DFT results

Crystal & System & Theory & Remark & Result \\
\hline
Cd-doped wurtzite ZnS with Cd on 8.33% of cation sites & no applied stress, one SQS realization with cell contents Zn44Cd4S48 & HSE & this method missed its lab check & calculated band gap (counting any defect levels) 3.21 eV \\
polar orthorhombic (Pca21) ZrO2 with La on 6.25% of the cation sites and compensating vacancies on 1.56% of the O sites & clamped to the polar phase's (001) plane at 0% biaxial strain, in its own lowest orientation, one quasi-random Zr30La2O63 cell & HSE06 on r²SCAN+rVV10 geometries & not checked against measurements & calculated band gap (counting any defect levels) 4.90 eV \\
a parallel bilayer of CdI2-type ZnCl2 on PtS2 in AbC BcA stacking & sites lettered from the bottom, anions in capitals, strained to a common lattice & optB86b-vdW & not checked against measurements & calculated band gap 1.75 eV \\
(Sr, Zr) co-substituted perovskite BaTiO3 (2 Sr on Ba sites and 2 Zr on Ti sites per 8 formula units) & stress-free monoclinic Cm structure, one SQS configuration & DD-PBE0 on r²SCAN+rVV10 geometries & not checked against measurements & calculated band gap 4.09 eV \\
cation-deficient rocksalt Zn0.67Mg0.33O with 12.5% In and 6.25% compensating vacancies on the cation sublattice & no applied stress, one SQS realization with cell contents Zn23Mg16In6O48 & r²SCAN+rVV10 & the same calculation in HSE06 missed its lab check & calculated band gap (counting any defect levels) 2.00 eV \\
a parallel bilayer of GaSe-type AlS on PtS2 in AbC AbbA stacking & sites lettered from the bottom, anions in capitals, strained to a common lattice & optB86b-vdW & not checked against measurements & calculated band gap 1.51 eV \\
AlN with 8.33% cation-site Y doping in the layered-hexagonal (h-BN-type) phase, layers held planar & lattice-matched in plane to wurtzite (0001), biaxially strained by -1%, one SQS supercell (Al44Y4N48) & r²SCAN+rVV10 & the same calculation in HSE06 missed its lab check & calculated band gap (counting any defect levels) 3.16 eV \\
zinc blende polymorph of GaN with an anion-site P fraction of 4.17% & supercell of Ga48P2N46, σij = 0 for all components & LDA & the same calculation in HSE06 missed its lab check & calculated band gap (counting any defect levels) 1.63 eV \\
In/Gd co-substituted wurtzite AlN with cation-site fractions of 4.17% In and 4.17% Gd & no applied stress, one SQS realization with cell contents Al44In2Gd2N48 & HSE06 on r²SCAN+rVV10 geometries & this method missed its lab check; 4f levels left out & calculated band gap (counting any defect levels) 4.83 eV \\
Zn/Si co-substituted wurtzite Al0.67Sc0.33N with cation-site fractions of 2.08% Zn and 2.08% Si & fully relaxed, one Al30Sc16SiZnN48 SQS, uniform switching through the layered hexagonal (P6_3/mmc) structure & HSE06 on r²SCAN+rVV10 geometries & - & calculated band gap (at the transition state) 2.99 eV \\
zinc blende AlN with Ga on 4.17% of the cation sites and Lu on 4.17% of the cation sites & stress-free, one quasi-random Al44Ga2Lu2N48 cell & HSE06 on r²SCAN+rVV10 geometries & this method missed its lab check & calculated band gap (counting any defect levels) 4.46 eV \\
polar orthorhombic (Pca21) ZrO2 with S on 6.25% of the anion sites & stress-free, Zr32O60S4 cell, lowest unconstrained path found for polarization reversal in 32 formula units & HSE06 on r²SCAN+rVV10 geometries & - & calculated band gap (at the transition state) 3.64 eV \\
non-polar orthorhombic (Pbcn) HfO2 with Lu on 6.25% of the cation sites and compensating vacancies on 1.56% of the O sites & clamped to the polar phase's (001) plane at -2% biaxial strain, in its own lowest orientation, one quasi-random Hf30Lu2O63 cell & HSE06 on r²SCAN+rVV10 geometries & not checked against measurements & calculated band gap (counting any defect levels) 5.20 eV \\
rs-MgO (16-f.u. supercell, 8 Mg replaced with Cd) & one SQS realization, zero-stress geometry, s.g. P1 & DD-PBE0 on r²SCAN+rVV10 geometries & not checked against measurements & calculated band gap 2.39 eV \\
(Sc, W) co-doped monoclinic ZrO2 (P21/c) with 6.25% Sc and 3.12% W on the cation sites & no applied stress, one SQS realization with cell contents Zr29Sc2WO64 & HSE06 on r²SCAN+rVV10 geometries & not checked against measurements & calculated band gap (counting any defect levels) 3.91 eV \\
antipolar o-HfO2 (Pbca) with 6.25% Sc cation substitution compensated by 1.56% vacancies on the O sublattice & film constrained in plane to the (111) net of the polar phase, biaxially strained by +2%, own lowest-energy orientation, alloy modeled by one Hf30Sc2O63 SQS & HSE06 on r²SCAN+rVV10 geometries & not checked against measurements & calculated band gap (counting any defect levels) 5.08 eV \\